Calculated properties

r²SCAN+rVV10 run on C₂₂H₂₄N₂O₆S [P1, no. 1] finished: formation energy relative to the convex hull = 270 meV/atom, cohesion energy = 4.82 eV per atom, theoretical density = 1.42 g/cc
r2SCAN meta-GGA run on Ta₃Mo₃N₄ [P4mm, no. 99] finished: unscreened Drude ħω_p = 4.95 eV, lowest bare plasma energy over all polarisations = 1.25 eV, energy of the lowest plasmon mode = 15.56 eV, αs (opaque sample) = 43 %, luminous transmittance of a 10 nm thick film = 25 %, width of the photon-energy range with hyperbolic dispersion = 0.16 eV
r²SCAN shifted to the HSE06 gap run on AcBiSnO₆ [P3̄1c, no. 163] finished: refractive index n (λ → ∞) = 1.96, optical dielectric constant = 3.85, refractive index at 589 nm = 2.01, optical anisotropy Δn in the long-wavelength limit = 0.046, 589 nm birefringence = 0.050, Abbe number = 24
HSE06 hybrid DFT run on LiAl₅S₈ [F4̄3m, no. 216] finished: computed min. direct gap = 3.15 eV, computed band gap with SOC = 3.11 eV
r²SCAN with spin–orbit coupling run on KTlGa₂Br₈ [R3̄, no. 148] finished: hole-band spin splitting = 0.00 meV, valence-band linear Rashba/Dresselhaus spin-splitting coefficient = 0.00 eV Å, conduction-band spin splitting Δc = 0.00 meV, conduction band spin splitting parameter αc = 0.00 eV Å
r²SCAN+rVV10 run on KNaGe₂Br₆ [C2/c, no. 15] finished: shortest Ge–Br distance = 2.50 Å, shortest Na–Br distance = 2.98 Å, shortest K–Br distance = 3.32 Å
r2SCAN meta-GGA run on Sr2Ca2Pd15 [R-3m] finished: EFG Vzz (Sr) = 6.97 ×10²¹ V/m², EFG asymmetry parameter η at the Sr site = 0.00, Sr quadrupolar coupling magnitude = 51.4 MHz, highest nuclear quadrupole resonance frequency of strontium = 8.57 MHz, EFG Vzz (Ca) = 6.00 ×10²¹ V/m², EFG asymmetry parameter η at the Ca site = 0.00
r²SCAN+rVV10 run on SrCuSbSe₃ [P2₁/m, no. 11] finished: E_f = -0.91 eV per atom